| Compound | Symmetry | Case | Theory | Remark | Result |
|---|---|---|---|---|---|
| diamond cubic Si | Fd-3m | (V<sub>Si</sub> + Ge<sub>Si</sub>) complex, spin state with total moment 1 μB for defect charge +1 and 0 μB for defect charge 0 | HISS + one-dimensional multiphonon theory with HSE06 coupling | the spin is unsure; a lower electronic state was found; the carrier changes its orbital on the way; from an extrapolated curve; near or past the s-wave limit, so it only shows fast capture; such values missed their lab check badly, and real capture can be far faster | hole capture cross-section σ<sub>p</sub> at 300 K via direct multiphonon emission, defect charge q = 0 before capture 7.7e-14 cm² |
| β-Si3N4 | P63/m | Rh on Si's site, net spin 2 μB at charge -1 and 3 μB at charge -2 | HSE06 + one-dimensional multiphonon theory | such values missed their lab check badly, and real capture can be far faster | electron trapping cross-section at 300 K, direct multiphonon mechanism, trap charge -1 before capture 4.9e-23 cm²; electron trapping cross-section at 150 K, direct multiphonon mechanism, trap charge -1 before capture 2e-24 cm²; electron trapping cross-section at 450 K, direct multiphonon mechanism, trap charge -1 before capture 5e-22 cm²; electron capture coefficient C<sub>n</sub> at 300 K by direct multiphonon capture, initial charge state -1 6.8e-16 cm³/s; local Arrhenius activation energy of the electron-capture cross-section σ<sub>n</sub> at about 300 K, trap charge -1 before capture 0.14 eV |
| wurtzite GaN | P6<sub>3</sub>mc | Mo<sub>i</sub> defect, total magnetic moment 0 μB for q = +4 and 1 μB for q = +3, metastable configuration at q = +3 | r²SCAN + one-dimensional multiphonon theory with HSE06 coupling | a lower electronic state was found; from an extrapolated curve; other routes probably dominate; such values missed their lab check badly, and real capture can be far faster | electron trapping cross-section at 300 K, direct multiphonon mechanism, trap charge +4 before capture 1.2e-17 cm² |
| bixbyite In2O3 | Ia-3 | Bi on In's site, on the In site with 6 O neighbours at a mean 2.19 Å, net spin 1 μB at charge +1 and 0 μB at charge 0 | HISS + one-dimensional multiphonon theory with HSE06 coupling | the host also self-traps holes; such values missed their lab check badly, and real capture can be far faster | hole capture cross-section σ<sub>p</sub> at 300 K via direct multiphonon emission, defect charge q = 0 before capture 2.3e-21 cm² |
| monoclinic HfO2 | P21/c | interstitial C, net spin 1 μB at charge -3 and 0 μB at charge -4, in a metastable form at charge -4 | HSE06 + one-dimensional multiphonon theory | one charge is never the lowest (negative U); the same atoms are lower as another defect; the repulsion is overstated; such values missed their lab check badly, and real capture can be far faster | electron trapping cross-section at 300 K, direct multiphonon mechanism, trap charge -3 before capture 3.9e-20 cm²; electron trapping cross-section at 150 K, direct multiphonon mechanism, trap charge -3 before capture 1.1e-21 cm²; electron trapping cross-section at 450 K, direct multiphonon mechanism, trap charge -3 before capture 1.9e-19 cm²; electron capture coefficient C<sub>n</sub> at 300 K by direct multiphonon capture, initial charge state -3 3.7e-13 cm³/s; local Arrhenius activation energy of the electron-capture cross-section σ<sub>n</sub> at about 300 K, trap charge -3 before capture 0.11 eV |
| zinc-blende GaAs | - | Hf<sub>Ga</sub> defect, spin state with total moment 0 μB for defect charge +1 and 1 μB for defect charge 0 | DD-r²SCAN + one-dimensional multiphonon theory with HSE06 coupling | other routes probably dominate; such values missed their lab check badly, and real capture can be far faster | electron trapping cross-section at 300 K, direct multiphonon mechanism, trap charge +1 before capture 3.7e-20 cm² |
| α-quartz SiO<sub>2</sub> | - | Re<sub>Si</sub> defect, spin state with total moment 2 μB for defect charge +1 and 1 μB for defect charge 0 | HSE06 + one-dimensional multiphonon theory | from an extrapolated curve; other routes probably dominate; such values missed their lab check badly, and real capture can be far faster | electron trapping cross-section at 300 K, direct multiphonon mechanism, trap charge +1 before capture 2.8e-22 cm²; electron trapping cross-section at 150 K, direct multiphonon mechanism, trap charge +1 before capture 3.7e-23 cm²; electron trapping cross-section at 450 K, direct multiphonon mechanism, trap charge +1 before capture 2.7e-21 cm²; electron capture coefficient C<sub>n</sub> at 300 K by direct multiphonon capture, initial charge state +1 4.7e-15 cm³/s; local Arrhenius activation energy of the electron-capture cross-section σ<sub>n</sub> at about 300 K, trap charge +1 before capture 0.12 eV |
| hexagonal La<sub>2</sub>O<sub>3</sub> | - | Mn<sub>La</sub> defect, total magnetic moment 3 μB for q = +1 and 4 μB for q = 0, metastable configuration at q = +1 | HSE06 + one-dimensional multiphonon theory | one charge is never the lowest (negative U); may be a broken-symmetry spin state; the host also self-traps holes; from an extrapolated curve; such values missed their lab check badly, and real capture can be far faster | hole capture cross-section σ<sub>p</sub> at 300 K via direct multiphonon emission, defect charge q = 0 before capture 3e-15 cm²; hole capture cross-section σ<sub>p</sub> at 150 K via direct multiphonon emission, defect charge q = 0 before capture 3.6e-15 cm²; hole capture cross-section σ<sub>p</sub> at 450 K via direct multiphonon emission, defect charge q = 0 before capture 2.7e-15 cm²; hole capture coefficient C<sub>p</sub> at 300 K by direct multiphonon capture, initial charge state 0 2.4e-08 cm³/s; activation energy of the hole capture cross section near 300 K for charge state 0 -0.01 eV |